First-principles data

crystal, symmetry, system, method, average outward breathing displacement of the defect's nearest neighbours [Å], max. displacement of host atoms [Å]
Bi2Mg2NaRb, #99, "point defect V_{Mg}⁰, 24-atom supercell", r2SCAN meta-GGA, -0.027, 0.380
Ag7Al, #123, "point defect V_{Ag}⁰ (site 3 of 4), 32-atom supercell", r2SCAN meta-GGA, -0.037, 0.050